Calculated properties

[optB88-vdW] Sn2WCrS8 in Pmm2, sheet, 1 layer: theoretical bandgap = 0.00 eV
[DFT-PBEsol] In4As3N in Pm-3m: theoretical bandgap = 0.00 eV